{"compound": "BeZn3Se4", "space_group": "P-4m2", "method": "PBEsol", "formation energy [eV per atom]": -0.68}